Simulation summary

## α-cristobalite SiO₂(101) surface with 4.9 single silanol groups per nm², C atom (bonded to 3 H and C; one of 4 alike) of intact adsorbed Hf(OEt)4, areal coverage of 0.61 per square nanometer
r²SCAN ΔSCF on r²SCAN+rVV10 geometries results
remark: not checked against measurements; at best metastable, as a reacted form is lower
core-level C 1s binding-energy shift (relative to C bonded to 3 H and C in gaseous Hf(OEt)4): -0.32 eV
initial-state part of the C 1s shift (relative to C bonded to 3 H and C in gaseous Hf(OEt)4): 0.24 eV
final-state (screening) part of the C 1s shift (relative to C bonded to 3 H and C in gaseous Hf(OEt)4): -0.56 eV